First-principles data

| formula | symmetry | system | theory | result |
|---|---|---|---|---|
| LaVGe3(10-11) surface | P63/mmc, hexagonal | outermost layer 2 Ge, subsurface V and, on the other side, outermost layer Ge, subsurface La | DFT-r2SCAN | mean E_surf 1.30 J m⁻²; mean tensile surface stress τ (in-plane average) 1.1 N/m |
| Rb2KScF6 | I4/m | (001) surface, ending in KScF4 over F and, on the other side, ending in F over 2 Rb | DFT-r2SCAN | mean E_surf 0.46 J m⁻²; energy of filled surface states above the top of the valence band 1.50 eV; mean tensile surface stress τ (in-plane average) 0.3 N/m |
| Sr3Ag4Sb4(001) surface | Immm, orthorhombic | outermost layer Sr, subsurface 2 Ag and, on the other side, outermost layer SrSb2, subsurface Sr | r²SCAN+rVV10 | mean E_surf 0.94 J m⁻²; mean tensile surface stress τ (in-plane average) 0.7 N/m |
| Fe3Co(101) surface | I4/mmm, tetragonal | outermost layer Fe, subsurface Fe, Fe, Fe and Co and, on the other side, outermost layer Fe, subsurface Co, Fe and Co | DFT-r2SCAN | mean E_surf 2.82 J m⁻²; mean tensile surface stress τ (in-plane average) 1.8 N/m |